Computed values

[B2GP-PLYP-D3(BJ)//ωB97X-D3(BJ)] gas-phase ion-pair formation e⁻ + IrCp(CO)(py) → Ir(CO)(py)⁺ + Cp⁻ + e⁻, py: pyridine (remark: not checked against measurements): 0 K thermochemical threshold energy = 8.73 eV
[harmonic transition-state theory on optB88-vdW//rev-vdW-DF2] the reaction CH3C(O)CHC(CH2)O* + O* → CH2C(O)CHC(CH2)O* + OH* on Ru(0001) (remark: the same calculation in rev-vdW-DF2 missed its lab check on barriers; the barrier may be too low, as DFT didn't follow the whole path): lg(kf/s⁻¹) at 200 °C, site-normalised, unit coverages = 1.1, lg(kf/s⁻¹) at 300 °C, site-normalised, unit coverages = 3.1, lg(kf/s⁻¹) at 400 °C, site-normalised, unit coverages = 4.6, log₁₀(k_−1/s⁻¹), reverse step, per site with θ = 1 for each reacting adsorbate, T = 300 °C = 4.7
[DD-PBE0 on HSE06 geometries] monoclinic HfO2, substitutional N on the O site, q = +2, S = 1/2, 3-fold coordinated O site with a mean Hf–O distance of 2.08 Å, approximate C1 symmetry: spin population summed over all Hf atoms = 0.01 electrons, spin population summed over all N atoms = 0.78 electrons, spin population summed over all O atoms = 0.21 electrons
[RPBE on rescaled r2SCAN geometries] Al (space group Fm-3m, No. 225), cleavage through a sheet of interstitial F in the (111) plane, F coverage 3.63 atoms nm⁻² or 1 per 4 primitive 1×1 cells, no net cell charge, cleavage through a 2.30 Å interlayer gap (remark: not checked against measurements): rigid ΔW_sep per F atom (doped minus pure crystal) = -1.51 eV, σ_max of the rigid traction–separation curve (estimated at the r²SCAN peak position) = 4.68 GPa, estimated change in peak cohesive stress (σ_max − σ_max,pure)/σ_max,pure at the r2SCAN peak-traction opening = -56.7 %
[r2SCAN] low-density a-InGaZnO4 model with ρ = 4.75 g·cm⁻³, Ga atom (bonded to 4 O; 3.62 Å from the defect) at an O vacancy (charge +2; the missing O was bonded to 2 In and 2 Zn; nearest metals Zn at 1.9 Å, Zn at 2.3 Å, In at 2.3 Å, In at 3.0 Å and Zn at 3.3 Å) (remark: not checked against measurements; a learned potential made the glass; the structure isn't a minimum in HSE06; includes a lasting rearrangement of the glass; without the cell's charged background, about 0.2 eV higher per unit of positive charge; with the core hole its sign may differ): initial-state Ga 1s binding energy relative to the average for gallium in the defect-free film = 0.10 eV, ΔEB(Ga 1s, initial state) with respect to the same site in the defect-free cell = 0.06 eV
[r2SCAN+rVV10] supported Cu_4 cluster on bare InP(110), most stable structure located, not reacted with the substrate (remark: this method missed its lab check; an atom lies within the surface; includes the cost of raising sunken adatoms to the surface; rests on an intact structure that is metastable against reacting with the surface): −E_form per atom of the adsorbed cluster, relative to isolated adatoms (positive = stable) = 0.53 eV
[r2SCAN + spin-orbit coupling] Al1 Ge1 Sc1 (space group Cmcm, No. 63), r2SCAN-optimized geometry with lattice parameters a < c < b: Sharvin conductance per unit area through the (001) plane = 0.330 ×10¹⁵ S/m², Sharvin conductance per unit area through the (100) plane = 0.477 ×10¹⁵ S/m², Sharvin conductance per unit area through the (010) plane = 0.317 ×10¹⁵ S/m², Sharvin conductance per unit area through the (110) plane = 0.460 ×10¹⁵ S/m², Sharvin conductance per unit area through the (101) plane = 0.432 ×10¹⁵ S/m², Sharvin conductance per unit area through the (011) plane = 0.336 ×10¹⁵ S/m²
[ωB97M-V//ωB97X-D3(BJ)] gaseous Ti(NEtMe)3⁻, triplet, anion of: tris(ethylmethylamido)titanium (remark: the singlet is spin-contaminated, so the true gap is probably about twice this): electronic energy of the singlet state with respect to the triplet state = 0.20 eV
[HSE06-D3//r2SCAN+rVV10] AlCl3 adsorbed on bare AlN(10-10), coverage 1.08 per nm², intact (remark: not checked against measurements; at best metastable, as a reacted form is lower in r2SCAN+rVV10): adsorption energy relative to ½ Al2Cl6 = -3.94 eV
[r2SCAN+rVV10] wurtzite GaN doped with 16.7% Sc on the cation sites, with the dopants aligned in continuous columns along the c axis, fully relaxed Ga40Sc8N48 supercell: cell volume divided by the number of cation sites = 23.53 Å3, c/a axial ratio = 1.602, mean dimensionless internal parameter, u = 0.3811
[r2SCAN] 4H-SiC, O–N complex (O_i–N_i), 4H polytype, charge -1, Cs symmetry, local vibrational mode: the 5th highest of 5, in a phonon gap: mode kinetic energy fraction on the defect O = 0.06
[a collision-limit estimate on ωB97M-V//PBE0-D3(BJ)] the gas-phase reaction NbCl4(NMe2) → NbCl4 + NMe2 (remark: not checked against measurements): log10 of an upper bound on the high-pressure rate constant in s⁻¹ at 200 °C = -5.8, log10 of an upper bound on the high-pressure rate constant in s⁻¹ at 300 °C = -1.5, log10 of an upper bound on the high-pressure rate constant in s⁻¹ at 400 °C = 1.6
[PBEsol] diamond cubic Si (space group Fd-3m), interstitial Fe, in the lowest form on its migration path (remark: the same calculation in r2SCAN missed its lab check): diagonal component of the isotropic elastic dipole tensor, P11 = P22 = P33 (charge state 0, positive for lattice expansion) = -1.0 eV
[HSE06] tetragonal P42/nmc HfO2 with Al and Nb substituting 3.12% and 3.12% of the cations, respectively, stress-free, Hf30AlNbO64 SQS supercell, one configuration (remark: not checked against measurements; the tetragonal cell is distorted, and is tetragonal only on average; the cell is held, and may deform if free): ε∞ (mean) = 4.34
[HSE06 on r2SCAN geometries] amorphous phase of In-Ga-Zn-O with 5:1:3 cation stoichiometry, In atom (bonded to 6 O; 3.48 Å from the defect) at an O vacancy holding one H (charge -1; as H on metal; the missing O was bonded to 1 Ga and 2 Zn; nearest metals In at 1.6 Å, In at 1.8 Å, Zn at 1.9 Å, Zn at 3.5 Å and In at 3.6 Å) (remark: such values missed their lab check, which had only other elements; a learned potential made the glass; it may ionize in a larger cell; metals trap two of the electrons, and in HSE06 such forms are almost never as stable as charge +1): C_Q(¹¹⁵In) = 276 MHz
[RPBE on r2SCAN geometries] NiAl (space group Pm-3m), Pd migration by the vacancy mechanism, on Al's site, paired with a vacancy of Al (remark: not checked against measurements): impurity–vacancy binding energy (positive if attractive) = 0.29 eV